Computed values

Q: What does DFT (PBEsol) give for a 2D sheet of TaMoS4 (under an in-plane biaxial strain of +1.5%)?
A: The work function φ is 6.04 eV.

Q: What does rev-vdW-DF2 give for a sheet of GeSb2Se4 (+1.5% biaxial strain in its plane) (remark: doubtful)?
A: The work function φ is 5.18 eV.

Q: What does DFT (PBE) give for a 2D sheet of CoC2N2S2 (+6% in-plane uniaxial strain perpendicular to the shortest lattice vector)?
A: The work function φ is 5.07 eV.

Task: estimate the DFT (PBEsol) result for a 2D sheet of Ga2SeTe2.
Answer: work function φ 5.07 eV